DFT results

CO$_2$* on CO-precovered Ru(10-15), 8.9 CO nm⁻², lateral cell area: 1.35 nm² / rev-vdW-DF2 (remark: the layer rearranges into a higher form than its reference, and a lower one may exist; the search may have missed a lower arrangement of the layer) / shortest bond from adsorbate O to surface Ru 2.11 Å / shortest bond from adsorbate C to surface Ru 2.10 Å / longest O-C bond length within the adsorbate 1.33 Å